Calculated properties

When the recoil ejection of Cl from the surface of Cl-passivated Si(111) (one Cl per top-layer Si) (kick 50° from the outward normal at a random open azimuth to the Cl atom, which has 1 Cl-Si bond to the surface and is outermost, 1.15 nm² cell at 0 K) is calculated with r2SCAN molecular dynamics (remark: this method missed its lab check on differences between elements' cohesive energies), the recoil ejection threshold is 6.02 eV and the threshold recoil energy normalized to the frozen-atom removal energy is 1.50.